N2H4* dissociation to 2 NH2* on the Ru(0001) surface covered with 9.8 CO per nm², surface cell area 1.02 nm² by harmonic transition-state theory on rev-vdW-DF2 (remark: this method missed its lab check on clean surfaces' barriers) → log10 k_fwd (s⁻¹) at 200 °C 6.2, log10 k_fwd (s⁻¹) at 300 °C 7.5, log10 k_fwd (s⁻¹) at 400 °C 8.4, common logarithm of the rate constant of the back reaction in s⁻¹ per site, at 300 °C and unit coverages -3.4
amorphous InGaZnO4 with 6.9 OH per nm², F atom (in F4HMoO; bonded to Mo; accepting an H bond from O; one of 4 alike) of the adsorbed product of the step O-MoF5* + H2O → O-MoF4(OH)* + HF (earlier: MoF6 binds at O-H and loses F as HF), coverage 0.86 per nm² by r2SCAN+rVV10 (remark: one small patch, and a learned potential made the glass; the surface is metastable, as it has a lower form; the product may have lower forms) → fluorine–molybdenum bond length 1.90 Å, H···A hydrogen-bond length (accepted from O) 1.85 Å, height along the surface normal, measured from the adsorbate-free slab's topmost heavy atom 0.5 Å